Computed values

amorphous-phase ZnSnO3, one Ne atom | r2SCAN+rVV10 (remark: not checked against measurements; a learned potential made the glass; in some cells the energy may include a settling of the glass, or the gas only turns or shifts at the saddle) | barrier to permeation (highest point of the easiest path through the glass, relative to the free gas, median over 3 cells): 2.10 eV | barrier to permeation with zero-point energy (highest point of the easiest path through the glass, relative to the free gas, median over 3 cells): 2.14 eV
antiparallel-stacked AlS bilayer (GaSe structure) in AbbA/CbbC stacking, stacking listed bottom to top, anions in uppercase | optB86b-vdW (remark: not checked against measurements) | energy relative to AbbA BaaB stacking: 1.44 meV per unit cell | interlayer spacing between the facing atomic planes: 3.179 Å | interlayer shear mode of rigid layers: 19.7 cm-1 | interlayer breathing mode of rigid layers: 39.4 cm-1
CuAu-I ordered InGaAs2 (space group P-4m2), Ru_{Ga} defect, spin magnetic moments of 0 and 1 μB in charge states +1 and 0, respectively | HISS (remark: such values missed their lab check) | relaxation energy (charge +1, from the geometry of charge 0): 0.24 eV | Huang Rhys factor (charge +1, from the geometry of charge 0): 18 | effective phonon energy (charge +1, along the +1/0 configuration coordinate): 13 meV | relaxation energy (charge 0, from the geometry of charge +1): 0.23 eV | Huang Rhys factor (charge 0, from the geometry of charge +1): 17 | effective phonon energy (charge 0, along the +1/0 configuration coordinate): 13 meV
bare monoclinic WO3(001), etch step SF6(g) → F (on 1 W) + SF5 (on 1 O) (SF6 breaking its S-F bond), 1.08 nm² cell | rev-vdW-DF2//r2SCAN+rVV10 (remark: not checked against measurements) | adsorption energy before reaction (negative if bound): -0.30 eV | reaction energy (from the separated reactants to the product): -0.15 eV | energy of the same dissociation (from the separated reactants to its lowest product found, which may be bonded otherwise than in the equation): -0.27 eV
hydroxylated bixbyite In2O3(111), with 3.4 bridging OH per nm², reaction O-H* + O-InMe(dmp)* → (O)2In(dmp)* + CH4 (later ligand exchange; following O-H* + InMe2(dmp) → O-InMe(dmp)* + CH4; the grafted In is bonded to one O and one OH of the surface; dmp = 3-dimethylaminopropyl), 1.78 nm² cell | rev-vdW-DF2//r2SCAN+rVV10 (remark: r2SCAN+rVV10 missed its lab check on barriers; a lower path may exist; may be largely strain) | activation barrier: 1.51 eV | reverse barrier (from an intermediate): 0.82 eV
WCl5 + SiHCl → W(SiHCl2)Cl4 (insertion, gas phase) | PBE0-D3(BJ)//ωB97X-D3(BJ) (remark: the same calculation in ωB97M-V missed its lab check on transition metals' reaction enthalpies; strong spin-orbit coupling is left out; the bond is only partly broken in the product) | reaction enthalpy at 298 K: -228.2 kJ/mol
wurtzite AlN (space group P63mc), Mn on Al's site, charge 0, spin 2, about C3v symmetry, nucleus: Al with 4 N at 1.86 to 1.90 Å, 3.13 Å from the atom with the most spin, mean of 6 alike | DD-PBE0 on HSE06 geometries | quadrupole coupling eQVzz/h of ²⁷Al: 2.35 MHz | net spin on the atom (in its Voronoi cell): 0.012 electrons
reaction NH* + O* → OH* + N* on Al/Cu-terminated θ-CuAl2(101) | RPBE//rev-vdW-DF2 (remark: not checked against measurements; the surface itself rearranges) | reaction energy (each species adsorbed separately): 0.60 eV